Simulation summary

crystal, symmetry, functional, result
Sc3AgGa2, P4/mmm, DFT-r2SCAN, imaginary part of the interband dielectric function at 0.5 eV 31; imaginary part of the interband dielectric function at 0.75 eV 32; imaginary part of the interband dielectric function at 1 eV 35; imaginary part of the interband dielectric function at 1.25 eV 34; imaginary part of the interband dielectric function at 1.5 eV 28; imaginary part of the interband dielectric function at 2 eV 23
Ca5AgZn4, #123, DFT-r2SCAN, imaginary part of the interband dielectric function at 0.5 eV 43; imaginary part of the interband dielectric function at 0.75 eV 17; imaginary part of the interband dielectric function at 1 eV 7.9; imaginary part of the interband dielectric function at 1.25 eV 5.8; imaginary part of the interband dielectric function at 1.5 eV 4.5; imaginary part of the interband dielectric function at 2 eV 5.8
Nb7Pt, #166, DFT-r2SCAN, imaginary part of the interband dielectric function at 3 eV 18; imaginary part of the interband dielectric function at 5 eV 16
Ag2Ga5Al4, #12, DFT-r2SCAN, imaginary part of the interband dielectric function at 0.5 eV 210; imaginary part of the interband dielectric function at 0.75 eV 131; imaginary part of the interband dielectric function at 1 eV 98; imaginary part of the interband dielectric function at 1.25 eV 72; imaginary part of the interband dielectric function at 1.5 eV 50; imaginary part of the interband dielectric function at 2 eV 24
CaLa2AlN, #123, r2SCAN+rVV10, imaginary part of the interband dielectric function at 3 eV 8.9; imaginary part of the interband dielectric function at 5 eV 8.0
La2Ir5AlB2, P4/mbm, DFT-r2SCAN, imaginary part of the interband dielectric function at 0.5 eV 48; imaginary part of the interband dielectric function at 0.75 eV 42; imaginary part of the interband dielectric function at 1 eV 26; imaginary part of the interband dielectric function at 1.25 eV 17; imaginary part of the interband dielectric function at 1.5 eV 17; imaginary part of the interband dielectric function at 2 eV 17
Ti3Rh2Zn3, #189, DFT-r2SCAN, imaginary part of the interband dielectric function at 0.5 eV 90; imaginary part of the interband dielectric function at 0.75 eV 69; imaginary part of the interband dielectric function at 1 eV 46; imaginary part of the interband dielectric function at 1.25 eV 34; imaginary part of the interband dielectric function at 1.5 eV 26; imaginary part of the interband dielectric function at 2 eV 27
Sc4Pd2Ag, #166, DFT-r2SCAN, imaginary part of the interband dielectric function at 3 eV 7.5; imaginary part of the interband dielectric function at 5 eV 7.4
La4Au3Ga, #25, DFT-r2SCAN, imaginary part of the interband dielectric function at 3 eV 5.4; imaginary part of the interband dielectric function at 5 eV 7.7
CaMgPd4Sn2, #166, DFT-r2SCAN, imaginary part of the interband dielectric function at 3 eV 7.1; imaginary part of the interband dielectric function at 5 eV 5.9
Ti3TlN, Pm-3m, DFT-r2SCAN, imaginary part of the interband dielectric function at 0.5 eV 59; imaginary part of the interband dielectric function at 0.75 eV 42; imaginary part of the interband dielectric function at 1 eV 32; imaginary part of the interband dielectric function at 1.25 eV 23; imaginary part of the interband dielectric function at 1.5 eV 21; imaginary part of the interband dielectric function at 2 eV 17
Rb3Y2HfS6, #12, r2SCAN+rVV10, imaginary part of the interband dielectric function at 3 eV 0.27; imaginary part of the interband dielectric function at 5 eV 3.4
Ti2Pd3Zn, #99, DFT-r2SCAN, imaginary part of the interband dielectric function at 3 eV 20; imaginary part of the interband dielectric function at 5 eV 9.6
Fe7PtN2, #225, DFT-r2SCAN, imaginary part of the interband dielectric function at 3 eV 13; imaginary part of the interband dielectric function at 5 eV 8.6
Ca2AuZn2P3, #194, DFT-r2SCAN, imaginary part of the interband dielectric function at 0.5 eV 4.7; imaginary part of the interband dielectric function at 0.75 eV 1.8; imaginary part of the interband dielectric function at 1 eV 2.2; imaginary part of the interband dielectric function at 1.25 eV 2.2; imaginary part of the interband dielectric function at 1.5 eV 2.0; imaginary part of the interband dielectric function at 2 eV 2.3
Sc2Ni2Sn, P4/mbm, DFT-r2SCAN, imaginary part of the interband dielectric function at 0.5 eV 49; imaginary part of the interband dielectric function at 0.75 eV 49; imaginary part of the interband dielectric function at 1 eV 39; imaginary part of the interband dielectric function at 1.25 eV 27; imaginary part of the interband dielectric function at 1.5 eV 24; imaginary part of the interband dielectric function at 2 eV 20
SrLa2Bi9, #123, r2SCAN+rVV10, imaginary part of the interband dielectric function at 3 eV 12; imaginary part of the interband dielectric function at 5 eV 5.6
SrZn2GeSi, #107, DFT-r2SCAN, imaginary part of the interband dielectric function at 3 eV 22; imaginary part of the interband dielectric function at 5 eV 7.8
ScZr2Zn2, #63, DFT-r2SCAN, imaginary part of the interband dielectric function at 0.5 eV 45; imaginary part of the interband dielectric function at 0.75 eV 44; imaginary part of the interband dielectric function at 1 eV 39; imaginary part of the interband dielectric function at 1.25 eV 32; imaginary part of the interband dielectric function at 1.5 eV 28; imaginary part of the interband dielectric function at 2 eV 23
Y8C3O, R-3m, r2SCAN+rVV10, imaginary part of the interband dielectric function at 3 eV 7.1; imaginary part of the interband dielectric function at 5 eV 4.3
EuPt4Ag, #216, DFT-r2SCAN, imaginary part of the interband dielectric function at 0.5 eV 94; imaginary part of the interband dielectric function at 0.75 eV 55; imaginary part of the interband dielectric function at 1 eV 34; imaginary part of the interband dielectric function at 1.25 eV 30; imaginary part of the interband dielectric function at 1.5 eV 30; imaginary part of the interband dielectric function at 2 eV 16
ScWB4, #191, DFT-r2SCAN, imaginary part of the interband dielectric function at 3 eV 14; imaginary part of the interband dielectric function at 5 eV 8.5
Ag2Au2Zn5, #12, DFT-r2SCAN, imaginary part of the interband dielectric function at 0.5 eV 123; imaginary part of the interband dielectric function at 0.75 eV 59; imaginary part of the interband dielectric function at 1 eV 38; imaginary part of the interband dielectric function at 1.25 eV 30; imaginary part of the interband dielectric function at 1.5 eV 25; imaginary part of the interband dielectric function at 2 eV 15
Cs2YHg3F12, #166, DFT-r2SCAN, imaginary part of the interband dielectric function at 0.5 eV 1.5; imaginary part of the interband dielectric function at 0.75 eV 3.3; imaginary part of the interband dielectric function at 1 eV 0.28; imaginary part of the interband dielectric function at 1.25 eV 0.05; imaginary part of the interband dielectric function at 1.5 eV 0.01; imaginary part of the interband dielectric function at 2 eV 0.11
Mg8Ga2Sn, C2/m, DFT-r2SCAN, imaginary part of the interband dielectric function at 0.5 eV 40; imaginary part of the interband dielectric function at 0.75 eV 33; imaginary part of the interband dielectric function at 1 eV 38; imaginary part of the interband dielectric function at 1.25 eV 45; imaginary part of the interband dielectric function at 1.5 eV 50; imaginary part of the interband dielectric function at 2 eV 37
Ir2MoAl, #123, DFT-r2SCAN, imaginary part of the interband dielectric function at 0.5 eV 21; imaginary part of the interband dielectric function at 0.75 eV 18; imaginary part of the interband dielectric function at 1 eV 22; imaginary part of the interband dielectric function at 1.25 eV 22; imaginary part of the interband dielectric function at 1.5 eV 22; imaginary part of the interband dielectric function at 2 eV 39
Cu2Ga, #189, DFT-r2SCAN, imaginary part of the interband dielectric function at 3 eV 14; imaginary part of the interband dielectric function at 5 eV 6.8
NbWCr4, #216, DFT-r2SCAN, imaginary part of the interband dielectric function at 0.5 eV 76; imaginary part of the interband dielectric function at 0.75 eV 43; imaginary part of the interband dielectric function at 1 eV 36; imaginary part of the interband dielectric function at 1.25 eV 36; imaginary part of the interband dielectric function at 1.5 eV 36; imaginary part of the interband dielectric function at 2 eV 43
NbCoAl5, #123, DFT-r2SCAN, imaginary part of the interband dielectric function at 0.5 eV 40; imaginary part of the interband dielectric function at 0.75 eV 15; imaginary part of the interband dielectric function at 1 eV 13; imaginary part of the interband dielectric function at 1.25 eV 15; imaginary part of the interband dielectric function at 1.5 eV 14; imaginary part of the interband dielectric function at 2 eV 17
Ti3Ru2Pt, #123, DFT-r2SCAN, imaginary part of the interband dielectric function at 0.5 eV 60; imaginary part of the interband dielectric function at 0.75 eV 39; imaginary part of the interband dielectric function at 1 eV 30; imaginary part of the interband dielectric function at 1.25 eV 25; imaginary part of the interband dielectric function at 1.5 eV 22; imaginary part of the interband dielectric function at 2 eV 23
La6RuIr2Pd, #146, DFT-r2SCAN, imaginary part of the interband dielectric function at 3 eV 15; imaginary part of the interband dielectric function at 5 eV 7.0
Ca4Ni2RhC5, #12, DFT-r2SCAN, imaginary part of the interband dielectric function at 3 eV 7.7; imaginary part of the interband dielectric function at 5 eV 3.9